Simulation summary

Co₂PtNi₉ (P3̄m1) by PET-OMat-S (machine-learned potential) => ΔHf -0.01 eV/atom
NbSiC₂ (P6₃mc) by PET-OMAD-S (machine-learned potential) => ΔHf 0.11 eV/atom
HfZrO4 (P21) by r2SCAN => ΔHf -3.86 eV/atom
Zn2Ge2As3P (C2) by PBE => ΔHf -0.18 eV/atom
scheelite-type barium molybdate(VI) (I4₁/a) by WC (remark: doubtful: it includes the strain energy of another functional's geometry) => ΔHf -2.58 eV/atom [lab value: formation enthalpy -1545.6 kJ/mol (precipitated)]
K₂Zn₆O₇ (P4₂/mnm) by PBEsol => ΔHf -1.46 eV/atom
ScAlO₃ (scandium orthoaluminate) (R3c) by SevenNet-0+D3(BJ) (machine-learned potential) => ΔHf -3.37 eV/atom
ordered Hf₀.₂₅Zr₀.₇₅NbN₂ (P6̄m2) by PBEsol => ΔHf -1.57 eV/atom
ordered InSe₀.₅S₀.₅ (P3̄m1) by r2SCAN+D4 (remark: doubtful: it includes the strain energy of another functional's geometry) => ΔHf -0.70 eV/atom
ordered BaZn₀.₂₅Cd₀.₇₅OSe (Pm) by PW91 (remark: doubtful: it includes the strain energy of another functional's geometry) => ΔHf -1.68 eV/atom
PbSnSeTe (R3m) by PBEsol => ΔHf -0.40 eV/atom
Al2InB3Sb6 (Cm) by r2SCAN => ΔHf 0.28 eV/atom